Computed values

BaSr2O3 (Immm), Sr monovacancy (VSr) / r²SCAN with HSE06 band edges (remark: further charges may be stable) / luminescence band width at 300 K for capture of an electron by the defect with charge -1 0.51 eV
bixbyite In2O3, Mo-vacancy pair (MoIn–VIn) / HSE06 (remark: at or just beyond a band edge in HSE06) / ε(0/1-) − E_v 2.62 eV / E_c − ε(0/1-) -0.02 eV
Ge2ON2 (Cmc2_1), O monovacancy (VO), chemical potentials set by the host's decomposition products / r²SCAN with HSE06 band edges / ΔH_f (E_F = E_VBM + E_g/2) 0.69 eV
Ta3SiN4 (310) surface (Pm-3m), terminated by half a plane of Ta2N2, with TaSiN2 beneath / r²SCAN / work function Φ 4.04 eV
HfTi3O8 (P-1), Al on Ti's site, site 2i at 0.23 0.79 0.52 / r²SCAN with HSE06 band edges (remark: further charges may be stable) / ε(1+/1-) − E_v 0.83 eV / E_c − ε(1+/1-) 3.23 eV
inverse spinel MgGa2O4 (P4_122), native O interstitial (O_i) / r²SCAN with HSE06 band edges (remark: further charges may be stable) / number of unpaired electrons per defect of charge +1 1 / number of unpaired electrons per defect of charge 0 0.00 / number of unpaired electrons per defect of charge -1 1 / number of unpaired electrons per defect of charge -2 0.00
CdI2-type MgI2 (10-10) surface, I-terminated, with Mg beneath, from the bulk band edges / r²SCAN+rVV10 / ionisation energy 6.95 eV
K2NiF4-type La2NiO4 (001) surface, O-terminated, with La beneath / r²SCAN+U / surface energy 1.30 J m-2